Computed values

Crystal, Space group, System, Theory, Remark, Result
an N vacancy near the interface of Si2N2O on Si(001), -, "4.3 Å into the amorphous Si2N2O from interface 1, total charge +1, reaction: among the atoms of the N vacancy + H2, a step that breaks Si-Si and H-H and forms N-Si, Si-H, Si-H and Si-H", r2SCAN, one path at one site in one model; a more direct path may be much lower; the H2 is bound to the site; not checked against measurements, forward energy barrier 0.03 eV; backward barrier 1.01 eV
gas-phase DEA reaction CF₃CHFCHF₂ + e⁻ → CHF₂CFCF₃⁻ + H, -, "parent molecule: 1,1,1,2,3,3-hexafluoropropane", CCSD(T)//ωB97X-D3(BJ), not checked against measurements, 0 K thermochemical limit for the reaction 2.04 eV
gas-phase dissociative ionization e⁻ + Ta(NtBu)Br → TaBr + NtBu⁺ (rearranged) + 2 e⁻, -, -, r²SCAN-D4//ωB97X-D3(BJ), "not checked against measurements; includes a large, rough spin-orbit shift; a ground state's spin is unsure", 0 K thermochemical limit for the reaction 12.06 eV
α-AlF3(01-12) at its fivefold site, -, "reaction Al(HCOO)2* + F* → Al vacancy + AlF(HCOO)2(g) at a top Al atom (originally bonded to 5 F), 1.92 nm² cell", r²SCAN+rVV10, not checked against measurements; a state may be metastable, desorption energy of the etching product 6.48 eV
cubic Al₂Au, "Fm-3m, cubic", "CaF2-type, under uniaxial tensile stress along [110]", RPBE, -, true stress in tension at 1% strain 1.06 GPa; true stress in tension at 2.5% strain 2.82 GPa; true stress in tension at 5% strain 5.82 GPa; true stress in tension at 7.5% strain 8.60 GPa; true stress in tension at 10% strain 10.3 GPa; true stress in tension at 12.5% strain 11.3 GPa
"As-substituted 4H-SiC (P63mc, 2.78% of Si atoms replaced, dopant density 1.3×10²¹ cm⁻³)", -, "periodic array of neutral dopants, site beside 4 C (quasi-cubic), at the undoped r2SCAN lattice, a competing form, moved to the site beside 4 C (hexagonal), site symmetry 3m", r2SCAN, not checked against measurements, energy above the ground-state defect configuration with 3m site symmetry 0.04 eV; ⟨dNN⟩ around As 1.932 angstrom; shortest nearest-neighbour bond length at the arsenic atom 1.930 angstrom; longest bond distance from As to its first coordination shell 1.939 angstrom; As offset from the regular lattice position 0.01 angstrom
clean Si(001)-(2×1) surface, -, "band of the rock of SiH3 bonded to Ge (2 modes per cell) at the reacting site after the step SiH4(g) → SiH3* + H* (at neighbouring atoms of two dimers in one row (bare Ge and bare Ge)), cell area 2.4 nm²", rev-vdW-DF2, not checked against measurements; the product may have lower forms, "integrated IR absorption intensity per cell, polarised along the surface normal 0.8 km/mol"
"ZrO₂(-111) (monoclinic, clean surface)", -, "F atom (bonded to Zr of the surface) of reacted WF6 (split into F5W (on O and Zr) and F (on Zr)), surface concentration Γ = 0.75 nm⁻²", HSE06 ΔSCF on r²SCAN+rVV10 geometries, "its lab check passed, but had no case like this; other products may be lower", "F 1s core ionization energy (relative to the vacuum level of the surface with no adsorbate, calibrated using one experimental peak) 688.42 eV"